Formula	Symmetry	Case	Functional	Ionization potential [eV]	observed
cadmium(II) telluride(100) slab	Pnma	slab thickness = 14.1 Å	sX-LDA	6.23	CdTe (F-43m): ionisation energy 5.9 eV (photoemission threshold)
chalcopyrite CdSb$_2$Sn(110) slab	-	slab thickness = 18.4 Å	r2SCAN+SOC	4.63	-
Ca2V2O7	C2/m	(110) surface, 5.6 Å film	HSE06 hybrid DFT	7.80	-
NaO2Cl	C2/c	(100) surface, 8.7 Å film	HSE12	6.48	-